{"compound": "Si (silicon)", "space_group": "Fd-3m, no. 227", "system": "Fe dopant on the Si lattice site at the positive (interstitial) Frank partial, Burgers vector 1/3⟨111⟩, line along ⟨110⟩, fault plane (111), core structure: 5/7 ring, with every atom fourfold, one defect per 15.4 Å of line", "method": "r²SCAN", "dNN(Fe), bulk, q = -1 [Å]": 2.37, "Löwdin charge of Fe in the bulk, charge state -1 [e]": 0.96, "Hirshfeld magnetic moment of Fe in the bulk in charge state -1 [μB]": 3.45}
{"compound": "ZnInGaO4 (indium gallium zinc oxide)", "space_group": "R3m, no. 160", "system": "Li interstitial (Li_i), ordered model, charge +1", "method": "HSE", "minimum principal value of the onsite force-constant tensor Φii of the lithium atom [eV/Å²]": 4.1, "on-site force constant of Li along the intermediate principal axis [eV/Å²]": 5.1, "on-site force constant of Li along the stiffest direction [eV/Å²]": 5.1}
{"compound": "Cu (copper)", "space_group": "Fm-3m, no. 225", "method": "PBEsol + transition-state theory with r2SCAN vibrations", "remark": "the same calculation in r2SCAN missed its lab check on diffusion in compounds, but not in pure metals", "Ea of the net-transport (non-tracer) diffusivity of Cu at 300 °C [eV]": 2.07, "log₁₀ of the Cu diffusivity for net mass transport (not the tracer diffusivity) in cm²/s at 100 °C": -29.3, "log₁₀ of the Cu diffusivity for net mass transport (not the tracer diffusivity) in cm²/s at 300 °C": -19.5, "log₁₀ of the Cu diffusivity for net mass transport (not the tracer diffusivity) in cm²/s at 400 °C": -16.8}
{"compound": "aqueous cleavage of the Si-N bond of Si(NH2)2(OH)-NHSiH3 (a cluster model of silicon nitride) by water (helped by NH4⁺)", "system": "3 further explicit waters, etchant at 1 mol/L, associative path", "method": "r2SCAN-D4/SMD//B3LYP-D4", "remark": "this method missed its lab check; the change with temperature is unreliable; ωB97M-V's Si-N barriers are far below those from measured etch rates", "lg(k/s⁻¹) per bond from Eyring theory at 80 °C and c(etchant) = 1 mol/L": 5.4}
{"compound": "an isolated pair of neutral V and Sb atoms", "system": "lowest electronic state found, relative to the separate atoms", "method": "scalar-relativistic MP2", "remark": "not checked against measurements", "interaction potential at an internuclear distance of 2 Å [eV]": 0.797, "interaction potential at an internuclear distance of 2.2 Å [eV]": -0.850}
{"compound": "clean (110)-oriented RuAl surface", "system": "surface Ru atom (bonded to 6 Al and 4 Ru, and to Cl and Ga of the adsorbate; 0.2 Å above the adsorbate-free surface's top heavy atom) beside reacted GaCl3 (split into ClGa (on Ru) and 2 × Cl (on Al and Ru)), coverage 1.00 per nm²", "method": "PBEsol ΔSCF on r2SCAN+rVV10 geometries", "remark": "its lab check passed, but had no case like this; its calibration, in a metal, may not carry over; other products may be lower", "Ru 3d5/2 core-level binding energy (CLBE, Fermi-level reference, aligned to one measured peak) [eV]": 278.81}
{"compound": "Ag atom dissolved interstitially in amorphous Ta50N32O18", "system": "relaxed from the largest voids, mean over sites", "method": "PBEsol on r2SCAN geometries", "remark": "not checked against measurements; a learned potential made the glass; the glass settled further at some sites", "E_sol vs. bulk Ag [eV]": 1.91}
{"compound": "m-zirconia", "system": "Zr-site Pt (Pt_Zr), in its lowest form at each charge", "method": "r²SCAN", "remark": "not checked against measurements", "defect relaxation volume for q = 0 [Å^3]": 0.1, "strain derivative of the formation energy in charge state 0 under tensile biaxial strain in the (001) plane [meV/%]": 86, "strain coefficient of the formation energy for uniaxial stress along [100], tension positive, charge state q = 0 [meV/%]": -14}
{"compound": "amorphous In-Ga oxide (In:Ga = 1:1)", "system": "O atom (bonded to 2 In and 1 Ga; to 3 In and 1 Ga without the defect; 3.76 Å from the defect) at interstitial H (charge +1; as a hydroxyl; nearest metals Ga at 2.4 Å, In at 2.7 Å, Ga at 2.8 Å, In at 2.9 Å and In at 3.1 Å)", "method": "r²SCAN", "remark": "such values missed their lab check; a learned potential made the glass; includes a lasting rearrangement of the glass", "C_Q(¹⁷O) [MHz]": -3.01, "electric field gradient asymmetry parameter": 0.74}
{"compound": "reorganized amorphous SiO2 surface with fluorine after HF adsorption to a coverage of 5.5 nm⁻²", "system": "reaction HF(g) → HF(surface, split or whole), 1.45 nm² cell", "method": "(RPA+rSE)@PBEsol//r2SCAN+rVV10", "remark": "not checked against measurements; a rebuilt layer, which a real surface needn't reach; one patch of a glass that a learned potential made", "integral reaction energy at this coverage, averaged from zero coverage [eV]": -0.74}
{"compound": "N on O's site in amorphous Ga-Zn oxide (Ga:Zn = 1:2)", "system": "charge 0, with N bonded to Ga at 1.94 Å, Zn at 2.02 Å, Zn at 2.12 Å, Zn at 2.20 Å", "method": "r²SCAN", "remark": "a learned potential made the glass", "net atomic charge of that N from Bader analysis [e]": -1.14}
{"compound": "the gas-phase ion-pair formation e⁻ + ZnMe2(py) → ZnMe(py)⁺ + CH3⁻ + e⁻", "system": "py: pyridine", "method": "r2SCAN-D4//ωB97X-D3(BJ)", "remark": "not checked against measurements", "thermochemical threshold at 0 K [eV]": 7.70}